Calculated properties

ωB97X-D3(BJ) run on protolysis reaction PtF₆(g) + CH₃CH(CH₃)OH(g) → Pt(CH₃CH(CH₃)O)F₅(g) + HF(g) finished: transition-state entropy at 298 K and 1 bar (relative to the separated reactants, triplet path, step 2 of 2) = -138.1 J/(mol K), zero-point contribution to the transition-state enthalpy (relative to the separated reactants, triplet path, step 2 of 2) = -6.5 kJ/mol
DFT-r2SCAN run on interstitial boron at the coincidence interface of MoSi₂(110) (tetragonal) with Ti(0001), most stable site, solute coverage 1 per 0.71 nm², surface-cell ratio 4:9, rotation angle 0.1°, Ti strain 2.8% and 2.5% (remark: an idealized interface, with no sites tried inside the Ti; a lower, rearranged form isn't counted) finished: shortest B-Si distance from the solute = 1.92 Å, shortest B-Ti distance from the solute = 2.13 Å, shortest B-Mo distance from the solute = 2.46 Å, Voronoi volume of the B solute = 10.2 Å³
DFT-PBEsol run on Ru(0001) (clean), band of the bend of CH bonded to two C, Pt and Ru (mixed with the twist of CH2 bonded to C and Ru; the 3rd highest in wavenumber of 8 such; one mode per cell) at the reacting site after the step Pt(MeCp)Me3 → C9H15Pt* + H* (Pt(MeCp)Me3 dissociates at a C-H bond of the ring's methyl), 1.0 nm² surface cell (remark: not checked against measurements; the product may have lower forms) finished: infrared intensity (per cell, field normal to the surface) = 0.0 km/mol
LAK with a full core hole on r2SCAN geometries run on amorphous mixed oxide of indium, gallium and zinc in the atomic proportions 2:3:1, O atom (neighbours Ga at 2.02 Å (which has 5 O), In at 2.11 Å (4 O), In at 2.14 Å (5 O); 2.54 Å from the defect) at an O vacancy (charge 0; the missing O was bonded to 2 In and 2 Ga; nearest metals Ga at 1.6 Å, In at 2.0 Å, In at 2.2 Å, Ga at 2.2 Å and Zn at 3.5 Å) (remark: such values missed their lab check; a learned potential made the glass) finished: shift of the onset of the O K-edge absorption (relative to the same atom without the defect) = -0.23 eV, shift of the centroid of the O K-edge absorption (relative to the same atom without the defect) = -0.02 eV
DFT-r2SCAN run on ferroelectric lithium tantalate, Sr_Ta defect (remark: this charge state isn't settled) finished: Bader charge of the Sr atom (defect charge +3) = 1.64 e, Bader charge of the Sr atom (defect charge +1) = 1.64 e, Bader charge of the Sr atom (defect charge -3) = 1.58 e
harmonic transition-state theory on optB88-vdW//rev-vdW-DF2 run on surface step SiI₃N(C(CH₃)(NCH₃))(CH₃)* → Me-amd* + SiI₃* on the Ni/Si-terminated NiSi(010) surface (axes b < a < c), Me-amd: N,N'-dimethylacetamidinate (remark: the same calculation in rev-vdW-DF2 missed its lab check on barriers; the path may rise further; only an estimate, as no saddle converged; further bonds break past the saddle) finished: log10 of the reaction probability per collision from the gas (300 °C) = 0.0
TASK run on Ag interstitial near the amorphous Al₂O₃/amorphous InGaZn₄O₇ interface, 0.1 Å into amorphous InGaZn₄O₇ from interface 1, bonded to 4 O at charge +3 and to 4 O + 1 Zn at charge +1 (remark: one site in one model; shallow levels aren't counted; includes a wider rearrangement of the stack; the defect moves or rebonds away from this site) finished: stable charge across the gap of amorphous InGaZn4O7 = 1 e
DFT-r2SCAN run on TiTaN2 (I41/amd), F trapped at a vacancy of Ti, F next to 6 N and 2 Ta and 1 Ti (remark: the real crystal is probably full of vacancies, unlike this ideal one; rough, from a coarse k-mesh) finished: relaxation volume = 3.6 Å³
transition-state theory with Eckart tunneling on ωB97M-V//ωB97X-D3(BJ) run on ligand exchange Co(acac)2 + SiCl₄ → Co(acac)Cl + SiCl₃OC(CH₃)(CHC(CH₃)(O)) in the gas phase, acac: acetylacetonate (remark: not checked against measurements) finished: log10 of the reaction probability per collision (100 °C, high-pressure limit) = -9.2, log10 of the reaction probability per collision (200 °C, high-pressure limit) = -8.4, log10 of the reaction probability per collision (300 °C, high-pressure limit) = -7.9, log10 of the reaction probability per collision (400 °C, high-pressure limit) = -7.6
rev-vdW-DF2 run on unfunctionalized NiAl(110), ordered monolayer of the carboxylic acid C11H5F17O2 (R-COOH → RCOO* + ½ H2, R = 1H,1H,2H,2H-perfluorodecyl), packing density 2.89 molecules/nm², 1 per supercell (remark: this kind of calculation missed its lab check; such changes were mostly too negative) finished: change in work function on coating = 0.14 eV
r2SCAN+rVV10 on rev-vdW-DF2 geometries run on clean rutile SnO₂ (110) surface, ordered monolayer of the alcohol C18H38O (R-OH → RO* + H*, R = octadecyl, H* on a surface anion), packing density 3.11 molecules/nm², 2 per supercell (remark: this kind of calculation missed its lab check; sensitive to the slab's thickness; such changes were mostly too negative) finished: change in work function on coating (the step in the vacuum level, with no band bending) = -1.23 eV
r2SCAN+rVV10//rev-vdW-DF2 run on the reaction H2* → 2 H* on Mo(321) precovered with 2.4 acac per nm², 1.67 nm² cell, acac: acetylacetonate (remark: the same calculation in rev-vdW-DF2 missed its lab check on clean surfaces' barriers; it may split as it lands) finished: activation barrier from the adsorbed reactant = 0.04 eV
G0W0@ωB97X-D3(BJ)//ωB97X-D3(BJ) run on gaseous TiCl3(NH2), name: amidotrichlorotitanium (remark: not checked against measurements) finished: binding energy of occupied level 7 (counted from the highest, with levels of like energy grouped) = 13.1 eV, binding energy of occupied level 8 (counted from the highest, with levels of like energy grouped) = 13.5 eV, binding energy of occupied level 9 (counted from the highest, with levels of like energy grouped) = 14.5 eV, binding energy of occupied level 10 (counted from the highest, with levels of like energy grouped) = 17.6 eV, binding energy of occupied level 11 (counted from the highest, with levels of like energy grouped) = 24.6 eV, binding energy of occupied level 12 (counted from the highest, with levels of like energy grouped) = 27.1 eV
r2SCAN on r2SCAN+rVV10 geometries run on H:Si₀.₅Ge₀.₅(100)-(2×1) with both atoms of every dimer singly H-terminated, N atom (in C6H18AlN3; bonded to 2 C and Al, and to Si of the surface) of reacted Al(NMe2)3 (inserted into a surface Ge-Si bond), surface coverage 0.82 nm⁻² (remark: one random arrangement of the alloy; other products may be lower) finished: Bader charge of N (ground state) = -1.59 e, Bader charge of N (with the core hole, counting its charge) = -1.38 e, adsorbate's gain of Bader electrons with the core hole (which overstates the charge transfer) = 0.24
HISS run on interfacial In dangling bond backed by two P and one O, with Cl added, in Al₂O₃ on In-terminated InP(001), 0.4 Å beneath interface 1 in InP, upper cation-terminated (001) InP–Al₂O₃ interface (remark: one site in one model; includes a wider rearrangement of the stack; the site was built around H, so may be tight; a lower structure may be missing; the passivant also bonds to other atoms; not checked against measurements) finished: binding energy (positive if bound) relative to a free Cl atom (Fermi level at the VBM of InP) = 2.49 eV, binding energy (positive if bound) relative to a free Cl atom (Fermi level at mid-gap of InP) = 3.34 eV
LAK on r2SCAN geometries run on In-Zn-O in the amorphous phase (In:Zn at. ratio 5:1), O atom (bonded to 4 In; to 3 In without the defect; 2.71 Å from the defect) at an O vacancy holding one H (charge +1; as H on metal; the missing O was bonded to 4 In; nearest metals In at 2.0 Å, In at 2.4 Å, In at 2.4 Å, In at 2.9 Å and In at 3.4 Å) (remark: such values missed their lab check; a learned potential made the glass) finished: quadrupole coupling C_Q of ¹⁷O = 2.43 MHz
DFT-r2SCAN run on HfO2 (P42/nmc), Y on Hf's site finished: displacement of the Y atom from the lattice site (charge +1) = 0.10 Å
DFT-HSE06 run on Ge on Si's site near the interface of SiO2 on Si0.75Ge0.25(001) strained to Si, 2.2 Å into the amorphous SiO2 from interface 1, at a site bonded to 4 O (remark: one site in one model; shallow levels aren't counted) finished: stable charge across the gap of Si0.75Ge0.25 = 0.00 e
transition-state theory on r2SCAN+rVV10 run on glassy Na₂Si₂O₅, reaction Na-O + NH3 → Na-NH2 + H-O of one molecule with one Na-O bond, one representative site: d(Na–O) = 2.24 Å, attacked Na neighbors 5 O, leaving O neighbors 1 Si + 3 Na, ∠Na–O–X = 86°, 116°, 120° from this bond (remark: not checked against measurements; a learned potential made the glass; other bonds change too; the attacked bond doesn't fully break; a higher saddle may lie on the way; no tunnelling or back reaction) finished: log10 of the prefactor in s⁻¹ (including the zero-point term, 25 °C) = 14.3, log10 of the prefactor in s⁻¹ (including the zero-point term, 400 °C) = 13.8, log10 of the prefactor in s⁻¹ (including the zero-point term, 900 °C) = 13.7
ωB97M-V/C-PCM//B3LYP-D4 run on aqueous cleavage of the Si-O bond of Si(OH)2F-OH by F⁻ with NH4⁺, reactants plus 3 explicit H2O, preformed etchant complex conc. 1 M, associative mechanism (remark: this method missed its lab check; in ωB97M-V/SMD it lies below a neighboring minimum, so is no barrier from that side) finished: Gibbs energy of the second transition state relative to the separated reactants (2 H transfers, 25 °C) = 38.1 kJ/mol
rev-vdW-DF2 run on decomposition of WOCl₄* to WCl₄* + O* over silicon-terminated tetragonal WSi₂(112) with preadsorbed hydrogen (7.2 atoms/nm²), supercell area of 1.24 nm² (remark: this method missed its lab check on clean surfaces' barriers; the layer rearranges into a higher form than its reference, and a lower one may exist; DFT didn't follow the whole path) finished: activation barrier from the adsorbed reactant = 1.49 eV
HSE06 on r2SCAN geometries run on amorphous mixed oxide of indium, gallium and zinc in the atomic proportions 5:1:6, In atom (bonded to 4 O; 3.43 Å from the defect) at an O vacancy with one H 3.7 Å away (charge -1; as H on metal; the missing O was bonded to 2 In and 2 Zn; the metals nearest to the vacant site are Zn at 1.8 Å, In at 2.0 Å, Zn at 2.3 Å, In at 2.7 Å and In at 3.4 Å) (remark: such values missed their lab check, which had only other elements; a learned potential made the glass; it may ionize in a larger cell; metals trap two of the electrons, and in HSE06 such forms are almost never as stable as charge +1; the sign means little, as η is near 1) finished: quadrupole coupling C_Q of ¹¹⁵In = -242 MHz
PBEsol on rescaled r2SCAN geometries run on rhodium silicide (#62), Cᵢ defect, energetically preferred site, relative to C in diamond (remark: not checked against measurements) finished: solution energy (without zero-point energy) = 3.33 eV
PBE0-D3(BJ)//ωB97X-D3(BJ) run on initial complex formed between Sn(CH₃)₂(OH)₂ and H₂O in the gas phase before protolytic cleavage to Sn(CH₃)(OH)₃ and CH₄, spin-zero state (remark: not checked against measurements) finished: enthalpy at 298 K relative to the separated reactants = -33.2 kJ/mol
r2SCAN+rVV10 run on Q³ α-cristobalite SiO₂(101) surface (4.9 SiOH nm⁻²), band of the bend of OH bonded to Hf and Si (one mode per cell) at the reacting site after the step La-O-H* + HfCl4 → La-O-HfCl3* + HCl (earlier: LaCp3 binds at O-H and loses Cp as CpH, then H2O replaces the grafted group's Cp with OH, releasing CpH (twice)), 1.6 nm² surface cell (remark: such values missed their lab check in r2SCAN+rVV10; the product may have lower forms) finished: harmonic wavenumber = 1075 cm-1
r2SCAN with a full core hole run on In-Ga-O in the amorphous phase (In:Ga at. ratio 1:2), O atom (neighbours Ga at 1.82 Å (which has 4 O), In at 2.11 Å (6 O), In at 2.14 Å (6 O); 3.88 Å from the defect) at an O vacancy (charge 0; the missing O was bonded to 1 In and 2 Ga; nearest metals Ga at 1.6 Å, Ga at 1.8 Å, In at 2.2 Å, Ga at 3.2 Å and Ga at 3.5 Å), broadened by 1 eV, energy scale aligned to the experimental peak of ZnO (remark: such values missed their lab check; a learned potential made the glass) finished: onset of the O K-edge absorption (where the cross-section reaches 0.25 Mb) = 531.98 eV, centroid of the O K-edge absorption (over 528 to 548 eV) = 538.56 eV, peak energy of the O K-edge absorption (1st of 3 peaks) = 533.9 eV, peak energy of the O K-edge absorption (2nd of 3 peaks) = 535.7 eV, peak energy of the O K-edge absorption (3rd of 3 peaks) = 539.2 eV
DFT-PBEsol run on cluster of 5 aluminum atoms on the otherwise adsorbate-free (110) face of rutile TiO₂, before reaction with the surface (remark: the same calculation in r2SCAN+rVV10 missed its lab check; an atom lies within the surface; the lowest form lies wholly beneath the top layer; the two forms lie at unlike depths, so it's no preference of shape; depends on the slab's thickness) finished: energy of the heaped or upright form less the flat-lying form = 3.48 eV
PBEsol on r2SCAN geometries run on RuSi (Pm-3m), Mn migration by the vacancy mechanism, on Ru's site, paired with a vacancy of Ru (remark: not checked against measurements) finished: solute-vacancy binding energy (positive if they attract) = -0.05 eV
optB88-vdW//rev-vdW-DF2 run on CH₃CHCH₂* → CH₃CHCH* + H*, Al/Cu-terminated η2-CuAl(001), axes b < c < a (remark: the same calculation in rev-vdW-DF2 missed its lab check) finished: activation barrier from the adsorbed reactant = 1.25 eV, energy of the transition state relative to the gas-phase reactant = -0.13 eV
rev-vdW-DF2 run on solid Fe(C16H21N) (C16H21N has SMILES CCCCN(Cc1ccc[cH-]1)C[c-]1cccc1), molecular crystal, space group P21/c, Z = 4 in the primitive cell (remark: this method missed its lab check on differences between like compounds; this functional's sublimation energies depend on the pseudopotentials) finished: static sublimation energy (no vibrations) = 114.1 kJ/mol, sublimation enthalpy at 298 K (estimated as the static energy minus 2RT) = 109.2 kJ/mol, energy to separate the crystal into unrelaxed molecules = 119.5 kJ/mol, energy change of a free molecule on relaxing from its shape in the crystal = -5.4 kJ/mol
RPBE//r2SCAN+rVV10 run on six-coordinated surface site of ScF₃(100), reaction Sc* + 3 F* + 3 HCOOH(g) → Sc vacancy + Sc(HCOO)3(g) + 3 HF(g) at a top Sc atom (originally bonded to 6 F), 1.62 nm² supercell (remark: r2SCAN+rVV10 missed its lab check on which materials etch; includes a rearrangement of the surface; the vacancy's form may be peculiar to r2SCAN+rVV10) finished: overall reaction energy per atom removed = 4.45 eV
LAK with a full core hole on r2SCAN geometries run on In-Ga-O in the amorphous phase (In:Ga at. ratio 2:1), O atom (neighbours Ga at 1.89 Å (which has 4 O), Ga at 2.02 Å (5 O), In at 2.19 Å (7 O), In at 2.23 Å (6 O)), defect-free, melt-quenched sample 2, broadened by 1 eV, energy scale aligned to the experimental peak of ZnO (remark: such values missed their lab check; a learned potential made the glass) finished: onset of the O K-edge absorption (where the cross-section reaches 0.25 Mb) = 532.31 eV, centroid of the O K-edge absorption (over 528 to 548 eV) = 538.82 eV, peak energy of the O K-edge absorption (1st of 4 peaks) = 534.5 eV, peak energy of the O K-edge absorption (2nd of 4 peaks) = 538.5 eV, peak energy of the O K-edge absorption (3rd of 4 peaks) = 541.5 eV, peak energy of the O K-edge absorption (4th of 4 peaks) = 545.8 eV